formula & symmetry & case & method & result \\
\hline
Mg2TiPN4 & Fmm2, #42 & - & HSE06 & largest spin moment on one atom 0.654 μB \\
In2VF6 & C2/m & spins alternating (001) planes & HSE06 & largest spin moment on one atom 1.029 μB \\
fergusonite gadolinium orthoniobate & - & +2% (001) biaxial strain & PBEsol & largest spin moment on one atom 6.881 μB; energy relative to the unstrained cell 5.370 meV/atom; mean in-plane stress, positive in tension 3.163 GPa \\
BaSrCo4O8 & P-31m, #162 & same cell size and shape as BaSrFe4O8 & r2SCAN & largest spin moment on one atom 2.962 μB \\